| Formula | Space group | System | Theory | Remark | Result |
|---|---|---|---|---|---|
| W on Zn's site with added H near the interface of amorphous HfO2 on amorphous InGaZn4O7 | - | 2.7 Å into the amorphous InGaZn4O7 from interface 1 | TASK | one site in one model; a metastable level in HSE06; the glass itself may hold the carrier; includes a wider rearrangement of the stack; an unsure charge correction; its depth differs with its charge; not checked against measurements | trap energy E_T − E_V for the +4/+3 transition, with respect to the a-InGaZn4O7 valence band 2.02 eV |
| wurtzite BeO | P6_3mc, hexagonal | tantalum at an interstitial site (Ta(i)) | r2SCAN | the spin is unsure; a lower state may be missing; the guest may have taken a host atom's site; this charge state isn't settled | local magnetic moment on the Ta atom in charge state +4, within its PAW sphere 0.53 μB; local magnetic moment on the Ta atom in charge state +3, within its PAW sphere 1.16 μB; local magnetic moment on the Ta atom in charge state +1, within its PAW sphere 1.22 μB |
| NiSi | Pnma, orthorhombic | O(i) diffusion, along the [010] axis of most rapid transport, exposed to H2O and H2 at 1 bar each, treated as a dilute solid solution with no compound precipitation | RPBE + harmonic transition-state theory on rescaled r2SCAN geometries and vibrations | not checked against measurements | log10 permeability in atoms/(m·s) at 100 °C -20.2; log10 permeability in atoms/(m·s) at 400 °C -2.2; log10 permeability in atoms/(m·s) at 800 °C 6.2 |
| monoclinic HfO2 | - | magnesium–copper defect pair (Mg(Hf)–Cu(i)), charge 0, spin 1/2, about C1 symmetry, nucleus: O with 1 Cu at 1.95 Å and 3 Hf at 2.14 to 2.22 Å, 1.95 Å from the atom with the most spin | HSE06 | - | site-projected net spin of p character (PAW sphere) 0.069 electrons |
| H transfer to the surface, SiHOC(CF3)(CHC(CF3)(O))* → SiOC(CF3)(CHC(CF3)(O))* + H*, on Rh(100) | - | - | rev-vdW-DF2 | further bonds break past the saddle | Si-H bond length in the transition state (breaking bond) 1.58 angstrom; imaginary frequency of the transition state (magnitude, rigid slab) 359 cm⁻¹; net adsorbate charge at the transition state from Bader analysis -0.15 e; ΔE_ZPE‡ for the forward reaction -0.06 eV |
| unsupported 6-cation-layer (001) slab cleaved from ferroelectric o-Hf0.5Zr0.5O2 (Pca21) | - | 1 F⁻ added at the positive polar surface and 1 F replacing O at the negative one per 53 Å², 1×2 in-plane supercell, polar c axis, Hf planes alternating with Zr planes | one-shot HSE06 on r2SCAN+rVV10 orbitals and geometries | not checked against measurements; the k-mesh can miss a band edge | electron affinity of the negative polar surface 3.28 eV |
| baddeleyite (ZrO2) | - | lanthanum–nitrogen defect pair (LaZr–NO), charge +3, spin 1/2, on the O site with 3 Zr at a mean 2.09 Å, about C1 symmetry, nucleus: O with 1 N at 1.34 Å, 2 Zr at 2.19 to 2.44 Å and 1 La at 2.40 Å, 1.34 Å from the atom with the most spin | HSE06 | - | site-projected net spin of p character (PAW sphere) 0.113 electrons |
| antiparallel bilayer of PbCl2 in the CdI2 structure undergoing interlayer sliding from AbC AcB to AbC BaC stacking | - | site letters run upward through the stack, cations lowercase and anions uppercase | r2SCAN+rVV10 | not checked against measurements | 2D elastic coefficient C11 for an individual layer 17.5 N/m; 2D elastic coefficient C12 for an individual layer 4.6 N/m |
| Ir | Fm-3m, cubic | I randomly substituted for Ir, N_defects/N_sites = 2.9/100 | r2SCAN on PBEsol geometries | - | g(E_F), electronic density of states per atom at the Fermi level 0.87 states/(eV atom) |
| gas-phase Cr(C6H6)(CO)3 fragmentation yielding Cr(C6H6)(CO)2 and CO | - | - | r2SCAN-D4//ωB97X-D3(BJ) | not checked against measurements; the double hybrid and the other functionals disagree; a ground state's spin is unsure | energy required to break the bond at T = 0 K 2.27 eV |
| hydroxylated Al2O3(0001) of the α phase, with 15.3 bridging OH groups per nm² | - | reaction O-H* + (O)2TaCl3* → (O)3TaCl2* + HCl (later ligand exchange; following O-H* + TaCl5 → O-TaCl4* + HCl and then O-H* + O-TaCl4* → (O)2TaCl3* + HCl; the grafted Ta is bonded to two O and one OH of the surface), 1.37 nm² supercell | transition-state theory on HSE06-D3(BJ)//r2SCAN+rVV10 | r2SCAN+rVV10 missed its lab check on barriers; the products lie above the transition state | lg(k/s⁻¹) for passage through the transition state at 100 °C 1.8; lg(k/s⁻¹) for passage through the transition state at 200 °C 4.2; lg(k/s⁻¹) for passage through the transition state at 300 °C 5.8; lg(k/s⁻¹) for passage through the transition state at 400 °C 6.9 |
| ZnGaInO4 | P2/m, monoclinic | magnesium–fluorine defect pair (Mg(Zn)–F(i)), ordered cations, spin moment of 2 μB in the +1 charge state and 1 μB in the 0 charge state, with the 0 state in a metastable geometry | HSE06 + one-dimensional multiphonon theory | the same atoms are lower as another defect; the spin is unsure; the carrier changes its orbital on the way; from an extrapolated curve; other routes probably dominate; such values missed their lab check badly, and real capture can be far faster | direct multiphonon hole capture cross-section at 150 K, charge state 0 3.3e-19 cm²; direct multiphonon hole capture cross-section at 450 K, charge state 0 6.6e-18 cm²; hole capture coefficient C_p at 300 K by direct multiphonon capture, initial charge state 0 2.1e-11 cm³/s; activation energy of the hole capture cross section near 300 K for charge state 0 0.07 eV |
| reaction in which gaseous RhCl3 and Al(N(CH3)2)3 swap ligands to produce gaseous Rh(N(CH3)2)Cl2 and Al(N(CH3)2)2Cl | - | - | PBE0-D3(BJ)//ωB97X-D3(BJ) | not checked against measurements; a ground state's spin is unsure; spin-contaminated | H(TS) − ΣH(isolated starting reactants) at 298 K for step 2 of 2 on the singlet path -155.7 kJ/mol |
| HfI4 adsorbed on Si(111), with one H on each top Si atom | - | coverage 0.87 per nm², intact | RPBE-D3//r2SCAN+rVV10 | not checked against measurements | adsorption energy E_ads (negative = exothermic) -0.48 eV |
| the aqueous cleavage of the Si-Si bond of Si(SiH3)(OH)2-SiH3 (a cluster model of silicon) by HF | - | 1 further explicit water, etchant at 1 mol/L, associative path | ωB97M-V/SMD//B3LYP-D4 | this method missed its lab check | ΔG‡ at 25 °C (maximum rise in G from the reactants or any prior minimum) 88.6 kJ/mol; log10 of the pseudo-first-order Eyring rate constant per bond in s⁻¹ at 25 °C and 1 mol/L etchant -2.7; per-bond log_10(k_TST/L mol⁻¹ s⁻¹) at 25 °C in the dilute limit -2.7 |
| gaseous Zr(OMe)3(OSiMe3) | - | name: trimethoxo(trimethylsiloxo)zirconium | ωB97M-V//ωB97X-D3(BJ) | - | energy change on structural relaxation of the cation after vertical ionization -0.88 eV |
| W | Im-3m, cubic | W-site Hf impurity at the edge dislocation (b = 1/2⟨111⟩), b = 1/2⟨111⟩, line direction ⟨112⟩, slip plane (110), defect spacing of 7.7 Å along the line | RPBE on PBEsol geometries | the same calculation in r2SCAN missed its lab check | defect–dislocation interaction energy, with attraction counted as positive 1.04 eV |
| HfB2 | P6/mmm, hexagonal | N(i) diffusion, at the top of the highest barrier on the 3D diffusion pathway, 2 B and 3 Hf neighboring N | r2SCAN | - | lower vibrational energy ħω of N perpendicular to the migration path (host atoms fixed) 98 meV; higher N vibrational frequency ħω normal to the jump path in a rigid host lattice 98 meV |
| gaseous Pt(O2CH)2 | - | name: bis(formato)platinum | binary-encounter-Bethe (BEB) theory on G0W0 levels//ωB97X-D3(BJ) | not checked against measurements | peak total electron-impact ionisation cross-section 16.8 Å²; energy of the electron-impact ionisation cross-section maximum 88 eV |
| O interstitial close to the Ge(001)/Al2O3 interface | - | 0.5 Å into the Ge from interface 2, the lower (001) face of Ge against Al2O3, bonded to 3 Ge at charge 0, bonded to 1 Al + 2 Ge at charge -2 | r2SCAN | one site in one model; one charge is only metastable; includes a wider rearrangement of the stack; the defect moves or rebonds away from this site; not converged with the cell's size; the same calculation in HSE06 missed its lab check | ε(0/-1) − E_VBM, Ge 0.55 eV |
| gaseous NbO2 | - | name: niobium dioxide | B2GP-PLYP-D3(BJ)//ωB97X-D3(BJ) | this method's mean absolute error is over its lab check's limit | adiabatic electron affinity E_ea 1.57 eV |
| amorphous oxide of In and Zn in the atomic ratio 2:1 | - | O atom (bonded to 2 In and 2 Zn; 2.61 Å from the defect) at interstitial H (charge -1; as H on metal; nearest metals Zn at 2.0 Å, In at 2.0 Å, Zn at 2.0 Å, Zn at 2.3 Å and Zn at 3.1 Å) | r2SCAN | such values missed their lab check; a learned potential made the glass; it may ionize in a larger cell; usually not the lowest form at this charge | oxygen-17 quadrupolar coupling C_Q 2.44 MHz; EFG tensor asymmetry 0.25 |
| CH3CHOH adsorbed on the Ru(0001) surface precovered with 9.8 × 10^14 CO/cm² | - | surface cell area 1.02 nm² | rev-vdW-DF2 | includes a transfer of charge that depends on the cell, and is probably overstated | net Bader charge of the adsorbate 0.85 e; ΔΦ (after minus before adsorption) -1.55 eV; largest harmonic frequency of the adsorbed species 3081 cm⁻¹ |
| CHN(CH)CHCHN adsorbed on Co/Si-terminated CoSi2(110) | - | - | rev-vdW-DF2 | - | shortest C-Si distance (adsorbate C, surface Si) 1.85 angstrom; shortest C-Co distance (adsorbate C, surface Co) 2.17 angstrom; shortest N-Si distance (adsorbate N, surface Si) 1.77 angstrom; longest carbon-nitrogen bond length in the adsorbate 1.44 angstrom; C–C bond length in the adsorbate 1.34 angstrom |
| InP | - | carbon–silicon defect pair (CP–SiIn), charge 0, C3v symmetry, local vibrational mode: the highest of 6 found about its light atoms, shared by the defect's Si and C | HSE06 at r2SCAN's lattice | further local modes may be missing | vibrational wavenumber in the harmonic approximation using a cell with 64 sites and a single k point 669 cm⁻¹ |
| hydroxylated hexagonal La2O3(0001) (10.0 OH nm⁻²) | - | reaction O-H* + SiH3(NiPr2) → O-SiH3* + HNiPr2 (first ligand exchange), 1.20 nm² surface cell | transition-state theory on HSE06-D3(BJ)//r2SCAN+rVV10 | r2SCAN+rVV10 missed its lab check on barriers; a higher saddle may lie on the way | log₁₀ of the first-order rate constant for reaction from the adsorbed state, in s⁻¹, at 100 °C 10.4; log₁₀ of the first-order rate constant for reaction from the adsorbed state, in s⁻¹, at 200 °C 10.9; log₁₀ of the first-order rate constant for reaction from the adsorbed state, in s⁻¹, at 300 °C 11.2; log₁₀ of the first-order rate constant for reaction from the adsorbed state, in s⁻¹, at 400 °C 11.5 |
| F interfacial diffusion along the coincidence boundary between Rh(111) and 3C-SiC(111) terminated by Si | - | lattices matched 4:3 by surface cells, in-plane rotation 30°, SiC lattice strained to fit by 0.7% and 0.7% | RPBE | the same calculation in r2SCAN missed its lab check; an idealized interface | Q ∥ [-101] (incl. any defect formation) 2.21 eV; Q ∥ [1-21] (incl. any defect formation) 2.21 eV; minimum activation energy over directions, referenced to bulk diffusion -0.11 eV; activation energy in the easiest direction minus the bulk value, plus the segregation energy -2.29 eV |
| amorphous In-Ga-Zn oxide (In:Ga:Zn = 1:2:1) | - | O atom (neighbours Ga at 1.82 Å (which has 4 O), Ga at 1.86 Å (4 O), In at 2.18 Å (5 O)), defect-free, quenched sample 5, 1 eV broadening, energy scale calibrated to ZnO's measured peak | LAK with a full core hole on r2SCAN geometries | such values missed their lab check; a learned potential made the glass | X-ray absorption onset E_onset at the O K edge (0.25 Mb criterion) 532.73 eV; normalized first moment of the O K-edge XAS spectrum over 528–548 eV 538.52 eV; O K-edge XANES peak energy (peak 1 of 2) 534.4 eV; O K-edge NEXAFS peak energy (2nd peak out of 2) 541.6 eV |
| GaSb | - | oxygen substitutional on antimony (OSb), M_tot = 0 μ_B at q = +1, M_tot = 1 μ_B at q = 0 | HSE06 | one charge is never the lowest (negative U); one vibration describes it poorly; such barriers missed their lab check, and real ones can be far lower | classical thermal barrier for electron capture from the 1D configuration-coordinate model, starting charge state +1 0.06 eV |
| MeOH adsorbed on α-cristobalite SiO2(101) with 4.9 OCH3 per nm² | - | coverage 0.61 × 10¹⁴ cm⁻², molecular state | r2SCAN+rVV10 | distant slab atoms move, so it may depend on the cell's size | net Bader charge of the adsorbate 0.00 e; vacuum level shift ΔE_vac due to adsorption 0.27 eV |
| O-site C with added H close to the a-Al2O3/a-InGaZnO4 interface | - | 0.1 Å deep in a-InGaZnO4, measured from interface 2 | HSE06 | one site in one model; includes a wider rearrangement of the stack; an unsure charge correction; its depth differs with its charge; the passivant doesn't stay bonded at the defect; not checked against measurements | H binding energy relative to interstitial H 4.7 Å into a-InGaZnO4, positive if bound, E_F at the VBM of a-InGaZnO4 -0.58 eV; binding energy (positive if bound) relative to interstitial H 4.7 Å into the amorphous InGaZnO4, Fermi level at mid-gap of amorphous InGaZnO4 -0.58 eV |
| CuAu-ordered AlGaAs2 | - | nickel substitutional on gallium (NiGa), alloy with ordered site occupancies | HSE06 | this method missed its lab check on levels | PL band width W(300 K) for electron capture by the 0 state 0.25 eV |